monoclinic CuNi<sub>3</sub>Sn<sub>3</sub> (Cm); hybrid DFT (HSE06); calculated band gap: 0.00 eV
cubic AlCuPtZr (F-43m), (110) surface plane, 6.7 Å thick film; DFT (r2SCAN); γ<sub>surf</sub>: 1.68 J/m²
tetragonal BaGa<sub>3</sub>Mn (P4/mmm), Ge dopant on a Ga site, 1 out of 18; DFT (r2SCAN) (remark: doubtful: the k-mesh, or the interpolation on it, may be too coarse); unit cell dimension a: 4.823 angstrom; cell length c: 4.805 angstrom
monoclinic CuMg<sub>2</sub>Sc (C2/m), Cd dopant on a Mg site (12-fold site), 1 out of 16; DFT (PBEsol); substitution energy E<sub>sub</sub>: -0.43 eV
Rb2Li2PbO4 (C2/m), (010) surface, 3.4 Å film; hybrid DFT (HSE06); ionization potential (IP): 4.62 eV
monoclinic O<sub>7</sub>Sc<sub>2</sub>V<sub>2</sub> (C2/m), S dopant on an O site (2-fold site), x_S = 14.3%; hybrid DFT (HSE06) (remark: doubtful); calculated max. energy gap near E<sub>F</sub>: 1.239 eV
tetragonal MoPt<sub>4</sub> (I4/m), (100) surface plane, 9.3 Å thick film; GAM; workfunction: 5.03 eV
TaNbAu2 (Cmm2); PET-OMat-S (machine-learned potential); heat of formation: -0.12 eV atom⁻¹
Mn7CrCo (Fmm2); DFT (PBEsol) (remark: doubtful: the cell and its end members may not have kept one structure); alloy formation enthalpy from the I4/mmm parent compounds Mn<sub>8</sub>Co and Cr<sub>8</sub>Co: 15.89 meV/atom
triclinic AlC<sub>2</sub>Ge<sub>13</sub> (P1), dopants far apart; DFT (r2SCAN); minimum distance between the two aluminum atoms: 3.639 angstrom
Ba2NH (R3m); DFT-LDA; calculated max. energy gap near E<sub>F</sub>: 1.425 eV; calculated occupied-unoccupied gap: 1.425 eV
orthorhombic S<sub>3</sub>SeSnZr (Pmn2<sub>1</sub>), neutral Sn self-interstitial, 24-atom host supercell, chemical potentials taken from the elemental phases; SevenNet-0+D3(BJ) (machine-learned potential) (remark: doubtful: the cells may differ in a second way, such as a distortion that only some of them made, so their differences needn't come from the stated change); E<sub>form</sub>: 0.20 eV